According to r2SCAN+rVV10, a neutral Cd vacancy in MgCdZnO3 (P63mc) (48-atom cell) (remark: doubtful: the moment doesn't fit the electron count, so bands are partly filled on this k-mesh) has a net spin moment of the cell of 1.746 μB and a largest spin moment on one atom of 0.460 μB.
According to HSE12s, the Pb_Ga defect in tetragonal GaIn3N4 (P-4m2) (on 1 of 8 sublattice sites) (remark: doubtful) has a net spin moment of the cell of 1 μB.
According to GGA-PBEsol, the neutral V_N defect (site 2 of 3) in tetragonal Al5ScN6 (P-4m2) (48-atom supercell) (remark: doubtful: the cell isn't fully relaxed) has a net spin moment of the cell of 0.097 μB and a largest spin moment on one atom of 0.004 μB.
According to GGA-PBEsol, the Nb_Zn defect in zinc(II) selenide (on 1 of 16 sublattice sites) has a net spin moment of the cell of 2.926 μB and a largest spin moment on one atom of 1.607 μB.
According to r²SCAN, the Pb_Al defect in tetragonal AlZn2CuS4 (I-42m) (on 1 of 5 sublattice sites) has a net spin moment of the cell of 1 μB and a largest spin moment on one atom of 0.131 μB.
According to GGA-PBEsol, the Ge_In defect (site 2 of 2) in indium vanadate-I (on 1 of 4 sublattice sites) (remark: doubtful) has a net spin moment of the cell of 0.084 μB and a largest spin moment on one atom of 0.012 μB.
At the r2SCAN+D3(BJ) level, the neutral Vac_Sr defect (23-fold site) in trigonal VSr3Si2O8 (P-3m1) (42-atom supercell) shows a net spin moment of the cell of 7 μB.
At the OFR2 level, the Si_P defect in monoclinic FePS (P2_1/c) (doped with 25% silicon) (remark: doubtful: the moment doesn't fit the electron count, so bands are partly filled on this k-mesh) shows a net spin moment of the cell of 0.875 μB and a largest spin moment on one atom of 0.676 μB.
At the r²SCAN level, As substituting for S (site 3 of 3) in MgLa3AlS7 (P63) (1 in 14) shows a net spin moment of the cell of 1 μB and a largest spin moment on one atom of 0.386 μB.
According to r²SCAN, the neutral V_La defect (site 1 of 2) in rhombohedral ZrLa2SrO6 (R3) (70-atom supercell) has a net spin moment of the cell of 3 μB and a largest spin moment on one atom of 0.588 μB.
At the rVV10 level, the As_Se defect (site 1 of 2) in beta-selenium(IV) oxide (on 1 of 8 sublattice sites) (remark: doubtful: the moment doesn't fit the electron count, so bands are partly filled on this k-mesh) shows a net spin moment of the cell of 0.875 μB and a largest spin moment on one atom of 0.162 μB.
According to SOGGA, the neutral V_Fe defect in tetragonal FeMo4Ta5 (P4/mmm) (40-atom supercell) (remark: doubtful) has a net spin moment of the cell of 0.806 μB.
According to r²SCAN, the Mn_Cu defect in tetragonal copper zinc tin sulfide (I-42m) (on 1 of 8 sublattice sites) (remark: doubtful: the moment doesn't fit the electron count, so bands are partly filled on this k-mesh) has a net spin moment of the cell of 4.668 μB and a largest spin moment on one atom of 4.273 μB.
According to LDA, the Pb_In defect in tetragonal InAgGeS4 (I-4) (on 1 of 5 sublattice sites) has a net spin moment of the cell of 0.924 μB and a largest spin moment on one atom of 0.171 μB.
At the GGA-PBEsol level, the S_Cl defect (site 2 of 4) in rhombohedral silver(I) chloride (R3m) (on 1 of 16 sublattice sites) (remark: doubtful: the moment doesn't fit the electron count, so bands are partly filled on this k-mesh) shows a net spin moment of the cell of 0.555 μB and a largest spin moment on one atom of 0.132 μB.
According to r²SCAN, the neutral Vac_F defect in perovskite potassium vanadium trifluoride (Pm-3m) (40-atom supercell) (remark: not the ground state) has a net spin moment of the cell of 25 μB and a largest spin moment on one atom of 2.477 μB.
At the GGA-PBEsol level, the Cu_Mg defect in huanzalaite (magnesium tungsten oxide) (doped with 12.5% copper) shows a net spin moment of the cell of 1 μB and a largest spin moment on one atom of 0.619 μB.
According to r²SCAN, the As_Cd defect in stannite-type CdCu2SiTe4 (on 1 of 4 sublattice sites) (remark: doubtful) has a net spin moment of the cell of 0.111 μB and a largest spin moment on one atom of 0.041 μB.
At the r2SCAN+rVV10 level, the Cr_Mg defect in cubic magnesium germanide (on 1 of 32 sublattice sites) shows a net spin moment of the cell of 4 μB and a largest spin moment on one atom of 3.916 μB.
According to r²SCAN, the neutral Cr_Zn defect in rhombohedral Al3CrZn2O8 (R-3m) (28-atom supercell) has a net spin moment of the cell of 10 μB and a largest spin moment on one atom of 3.192 μB.
According to rVV10, the As_Se defect (site 3 of 3) in monoclinic K2TeSe3 (P2_1/c) (on 1 of 12 sublattice sites) (remark: doubtful: the moment doesn't fit the electron count, so bands are partly filled on this k-mesh) has a net spin moment of the cell of 0.502 μB and a largest spin moment on one atom of 0.122 μB.
According to r2SCAN+D3(BJ), the Ir_Si defect in thortveitite-type scandium disilicate (on 1 of 8 sublattice sites) has a net spin moment of the cell of 1 μB and a largest spin moment on one atom of 0.463 μB.
At the PBEsol+SOC level, the P_O defect (site 4 of 4) in monoclinic VTiO4 (P2_1/m) (on 1 of 16 sublattice sites) shows a net spin moment of the cell of 2.999 μB, a largest spin moment on one atom of 0.889 μB and a largest orbital moment on one atom, in size of 0.020 μB.
At the HLE17 level, a neutral P vacancy (site 1 of 2) in KNaMg2P2 (P4mm) (24-atom cell) (remark: doubtful) shows a net spin moment of the cell of 0.999 μB.